According to r2SCAN, WPd4 (space group No. 87) has a R at 589 nm of 64.94 %, a k at 589 nm of 4.578, a refractive index at a wavelength of 193 nm of 0.893 and a k at 193 nm of 2.071.

According to r2SCAN+D3(BJ), ZrW2MoSe5S3 (space group No. 6) has a R at 589 nm of 34.37 %, a refractive index at a wavelength of 589 nm of 3.733, a refractive index at a wavelength of 193 nm of 1.901 and a k at 193 nm of 2.155.

At the r2SCAN level, Pt2Ni3GeSi3 (space group No. 38) shows a R at 589 nm of 56.42 %, a refractive index at a wavelength of 589 nm of 3.045, a k at 589 nm of 3.404, a refractive index at a wavelength of 193 nm of 1.897 and a k at 193 nm of 2.287.

At the mTASK level, Ag2Au3Sn (space group C2) shows a R at 589 nm of 75.30 %, a refractive index at a wavelength of 589 nm of 1.722, a k at 589 nm of 4.526, a refractive index at a wavelength of 193 nm of 1.278 and a k at 193 nm of 1.562.

At the r2SCAN level, substitutional K on the Sr site in SrAu4In (space group No. 216) (doped with 12.5% potassium) shows a R at 589 nm of 66.21 %, a refractive index at a wavelength of 589 nm of 1.956, a k at 589 nm of 3.797, a refractive index at a wavelength of 193 nm of 1.237 and a k at 193 nm of 1.492.

According to PBEsol, CsRb2Na15As6 (space group P31m) has a R at 589 nm of 36.90 %, a refractive index at a wavelength of 589 nm of 3.112, a k at 589 nm of 1.679, a refractive index at a wavelength of 193 nm of 0.656 and a k at 193 nm of 1.203.

At the r2SCAN level, B2 RuAl (space group Pm-3m) (remark: doubtful) shows a R at 589 nm of 54.61 %, a refractive index at a wavelength of 589 nm of 0.966 and a k at 589 nm of 2.156.

According to HSE06+BSE, argutite (GeO2) has a R at 589 nm of 10.99 % and a refractive index at a wavelength of 589 nm of 1.992. As measured, it has a refractive index of 2.05 (tetragonal, rutile).

At the TPSS level, W substituting for Ti in LiNbO3-type MgTiO3 (space group R3c) (1 in 8) shows a R at 589 nm of 14.81 %, a refractive index at a wavelength of 589 nm of 2.251, a k at 589 nm of 0.001, a refractive index at a wavelength of 193 nm of 2.200 and a k at 193 nm of 0.887.

According to PBEsol, Pd5Pt7Al4 (space group No. 38) has a R at 589 nm of 60.48 %, a refractive index at a wavelength of 589 nm of 3.539 and a k at 193 nm of 1.677.

According to MS1, Cd substituting for Cu in CuNO3 (space group R-3c) (1 in 8) has a R at 589 nm of 47.43 %, a refractive index at a wavelength of 589 nm of 1.135, a k at 589 nm of 2.019, a refractive index at a wavelength of 193 nm of 1.439 and a k at 193 nm of 0.703.

According to TASK, substitutional Ge on the N site in AgH4WNS4 (space group No. 82) (1-in-4 replacement) has a R at 589 nm of 19.38 %, a refractive index at a wavelength of 589 nm of 2.572, a k at 589 nm of 0.025, a refractive index at a wavelength of 193 nm of 1.931 and a k at 193 nm of 1.178.

At the MVS level, substitutional Pd on the Al site in RuAl2 (space group No. 139) (1-in-18 replacement) shows a R at 589 nm of 40.78 %, a refractive index at a wavelength of 589 nm of 4.035, a k at 589 nm of 1.380, a refractive index at a wavelength of 193 nm of 2.290 and a k at 193 nm of 2.323.

At the PBEsol level, LaLuCu2O6 (space group No. 155) shows a R at 589 nm of 41.12 %, a refractive index at a wavelength of 589 nm of 1.526, a k at 589 nm of 1.996, a refractive index at a wavelength of 193 nm of 2.351 and a k at 193 nm of 0.737.

At the r2SCAN level, NbWMo2Si2Ge6 (space group No. 44) shows a R at 589 nm of 56.25 %, a refractive index at a wavelength of 589 nm of 5.562, a k at 589 nm of 2.792, a refractive index at a wavelength of 193 nm of 2.650 and a k at 193 nm of 3.635.

According to optPBE-vdW, SnGe2Si3C2 (space group No. 6) has a R at 589 nm of 41.80 %, a refractive index at a wavelength of 589 nm of 4.017, a k at 589 nm of 1.562, a refractive index at a wavelength of 193 nm of 1.125 and a k at 193 nm of 2.645.

At the r2SCAN level, HfTaAl4 (space group No. 216) shows a R at 589 nm of 54.00 %, a refractive index at a wavelength of 589 nm of 4.014, a k at 589 nm of 3.124 and a k at 193 nm of 2.584.

According to r2SCAN, Sr4IrS6 (space group No. 167) has a R at 589 nm of 20.49 %, a refractive index at a wavelength of 589 nm of 2.651, a k at 589 nm of 0.091, a refractive index at a wavelength of 193 nm of 2.026 and a k at 193 nm of 1.314.

At the v2-sregTM level, SnPbSeTe (space group No. 119) shows a R at 589 nm of 63.33 %, a refractive index at a wavelength of 589 nm of 5.171, a k at 589 nm of 4.280, a refractive index at a wavelength of 193 nm of 1.256 and a k at 193 nm of 1.823.

At the r2SCAN level, a neutral Hf interstitial in HfZr3O8 (space group I-42m) (24-atom cell) (remark: doubtful: two programs disagree under PBEsol) shows a R at 589 nm of 38.99 % and a k at 589 nm of 2.037.

At the r2SCAN level, substitutional C on the N site (next to 3 Nb and 3 Ta) in TaNbVN3 (space group No. 156) (doped with 16.7% carbon) shows a R at 589 nm of 46.33 % and a refractive index at a wavelength of 193 nm of 2.365.

According to GW (G0W0@HSE06), NaHS (space group No. 26) has a R at 589 nm of 5.086 %, a refractive index at a wavelength of 589 nm of 1.582, a k at 589 nm of 0.000, a refractive index at a wavelength of 193 nm of 1.908 and a k at 193 nm of 0.138.

According to v2-sregTM, Au6In (space group No. 148) has a R at 589 nm of 67.87 %, a refractive index at a wavelength of 589 nm of 1.026, a k at 589 nm of 2.944, a refractive index at a wavelength of 193 nm of 1.720 and a k at 193 nm of 1.589.

According to TPSS, α-MoGe2 has a R at 589 nm of 50.98 %, a refractive index at a wavelength of 589 nm of 5.503, a k at 589 nm of 1.617, a refractive index at a wavelength of 193 nm of 1.691 and a k at 193 nm of 3.334.